Crystal	System	Method	Remark	Change in electronic energy from quartet to doublet [eV]
gaseous Co(acac)(C4H6)⁻	quartet, anion of: (acetylacetonato)(butadiene)cobalt	B2GP-PLYP-D3(BJ)//ωB97X-D3(BJ)	a ground state's spin is unsure	0.10